DFT results

compound; symmetry; method; result
ZrRb2Br2Cl4; I4/m, tetragonal; r2SCAN+rVV10; "frequency of the lowest-lying optical mode 32 cm-1; highest optical phonon frequency for q → 0 including the nonanalytic term 351 cm-1"
Al2Au2La; P4/nmm, tetragonal; r2SCAN; "frequency of the lowest-lying optical mode 55 cm-1; highest Γ-point phonon frequency without LO–TO splitting 301 cm-1; frequency of La vibrating in phase with its periodic images 97 cm-1"
PdK2P2; Cmcm, orthorhombic; r2SCAN+rVV10; "frequency of the lowest-lying optical mode 66 cm-1; highest optical phonon frequency for q → 0 including the nonanalytic term 503 cm-1"
MgKBr2Cl; Cmcm, orthorhombic; r2SCAN+rVV10; "frequency of the lowest-lying optical mode 60 cm-1; highest optical phonon frequency for q → 0 including the nonanalytic term 316 cm-1; total hyperbolic bandwidth 167 cm-1"